According to HSE06, hexagonal TiPdIn(10$\bar{1}$0) surface (P6$_{3}$/mmc, hexagonal) (12.0 Å thick) has a calculated E$_{gap}$ of 0.0 eV.

According to PET-OMat-S (machine-learned potential), tetragonal HfZr$_{2}$Zn$_{3}$(101) surface (P4/mmm, tetragonal) (12.4 Å thick) has a surface energy γ of 1.7 J/m^2.

At the PET-MAD-S 1.6 (machine-learned potential) level, the (010) surface of In2Al (Fddd) (7.2 Å film) shows a surface energy γ of 0.5 J/m^2.

According to PBEsol, a neutral gallium-on-nickel antisite (GaNi) (next to 6 Al and 2 Ga) in orthorhombic Ni$_{6}$GaAl$_{5}$ (Cmmm, orthorhombic) (36 atoms per supercell) has a density of states N(E) averaged over approximately E$_{F}$ ± 0.4 eV of 0.383 states/eV per atom.

At the BEEF-vdW level, tetragonal IrIn$_{5}$(100) surface (I4/mcm, tetragonal) (7.1 Å thick) (remark: doubtful: it includes the strain energy of another functional's geometry) shows a surface energy γ of 0.5 J/m^2.

At the HSE06 level, cubic RhAsTe(001) surface (P2$_{1}$3, cubic) (12.3 Å thick) shows a conduction band minimum below the vacuum level of 4.6 eV.

At the GAM level, a tungsten dopant on a chromium site (WCr) in hexagonal CrN$_{2}$ (P6$_{3}$/mmc, hexagonal) (1 out of 18) shows a calculated widest band gap in the vicinity of the Fermi level of 0.481 eV and a calculated E$_{gap}$ (HOMO-LUMO) of 0.481 eV.

According to r²SCAN+D3(BJ), Au substituting for V in tetragonal LaVO4 (I41/amd) (1 in 6) has a net μ$_{spin}$ per cell of 2 μ_B and a largest local spin magnetic moment μ$_{spin}$ of 0.386 μ_B.

At the r²SCAN+SOC level, a neutral Pb-on-Ca antisite in Sr2CaPbSe4 (P2/m) (32-atom cell, from the pure elements) shows an E$_{form}$ of 3.5 eV.

At the HSE06 level, tetragonal Mg$_{8}$Ga(001) surface (I4/mmm, tetragonal) (6.6 Å thick) shows a work function Φ of 3.5 eV.

At the TM level, tetragonal Zr$_{2}$NbCN$_{2}$(001) surface (I4/mmm, tetragonal) (13.7 Å thick) (remark: doubtful: it includes the strain energy of another functional's geometry) shows a surface energy γ of 1.3 J/m^2.

At the r²SCAN level, tetragonal La$_{2}$SbO$_{2}$(101) surface (I4/mmm, tetragonal) (11.5 Å thick) shows a ⟨d$_{NN}$⟩ of 2.484 Å, a film thickness (nucleus to nucleus) of 10.26 Å and a minimum nearest-neighbour distance of 2.221 Å.

At the PBEsol level, a neutral Ag vacancy (site 3 of 4) in Ag2Al (Cm) (36-atom cell) shows a density of states N(E) averaged over approximately E$_{F}$ ± 0.4 eV of 0.285 states/eV per atom.

At the HLE16 level, a (100) film of Rb$_{2}$NiH$_{4}$ (film thickness ~9 Å, plane indexed on the ordered lattice) shows a calculated E$_{g}$^dir of 2.064 eV.

At the LDA level, an arsenic dopant on a selenium site (AsSe) in rhombohedral Hg$_{2}$Zn$_{2}$SeTe$_{3}$ (R3m, rhombohedral) (1 out of 4) shows a calculated E$_{gap}$ (HOMO-LUMO) of 0.000 eV.

According to PBEsol, a germanium dopant on a gallium site (GeGa) in cubic MnRuCoGa (F$\bar{4}$3m, cubic) (1 out of 8) has a substitution energy of -0.2 eV.

According to r²SCAN+D4, a phosphorus dopant on a tellurium site (PTe) (site 1 of 3) in tetragonal La$_{2}$SbTe$_{3}$ (P4/nmm, tetragonal) (P doping level: 8.33%) has a density of states N(E) averaged over approximately E$_{F}$ ± 0.4 eV of 0.244 states/eV per atom.

At the r²SCAN+rVV10 level, O substituting for N in r-BN (R3m) (1 in 32) (remark: doubtful: the moment doesn't fit the electron count, so bands are partly filled on this k-mesh) shows a net μ$_{spin}$ per cell of 0.705 μ_B and a largest local spin magnetic moment μ$_{spin}$ of 0.027 μ_B.

At the PBEsol+D3 level, a (010) film of MgCd4Se5 (about 9 Å thick ({110} on the underlying cubic axes), with Te for the outermost Se) shows a conduction band minimum below the vacuum level of 3.9 eV.

According to HSE06, tetragonal ordered Hf$_{0.8}$Ti$_{0.2}$N(001) surface (I4/m, tetragonal) (6.7 Å thick) has a density of states N(E) averaged over approximately E$_{F}$ ± 0.2 eV of 0.257 states/eV per atom.

At the r²SCAN level, a gallium dopant on a germanium site (GaGe) (site 3 of 5) in trigonal ordered Sn$_{0.375}$Ge$_{0.3125}$Si$_{0.3125}$ (P3m1, trigonal) (1 out of 15) shows a calculated E$_{gap}$ (HOMO-LUMO) of 0.000 eV.

According to HSE06, trigonal Au$_{3}$Ag$_{2}$In$_{4}$(11$\bar{2}$0) surface (P3m1, trigonal) (6.7 Å thick) (remark: doubtful) has a density of states N(E) averaged over approximately E$_{F}$ ± 0.2 eV of 0.389 states/eV per atom.

According to r²SCAN+SOC, a zinc dopant on a palladium site (ZnPd) in rhombohedral Sc$_{4}$RhPd$_{2}$In (R$\bar{3}$m, rhombohedral) (1 out of 8) has a substitution energy of 0.9 eV.

According to v2-sregTM, orthorhombic Ce$_{2}$Ni$_{2}$Sn(001) surface (Immm, orthorhombic) (3.9 Å thick) has a magnetic moment of 0.4 μB/atom.